Computed values

formula & case & functional & remark & energy barrier to reaction [eV] & ΔE$_{rxn}$ to the adsorbed products [eV] & ΔE$_{rxn}$ (separated products) [eV] & reaction energy for desorption of the gaseous product [eV] \\
\hline
clean (111) facet of Cu & reaction C4H10N* → C4H9N + H* at a full inhibitor layer of butylamine (bound by BuNH2 → C4H10N* + ½ H2; 6.1 per nm²), 1.48 nm² supercell & r2SCAN+rVV10 & this method missed its lab check on layers' densities and losses & 1.14 & 0.61 & 1.55 & 0.94 \\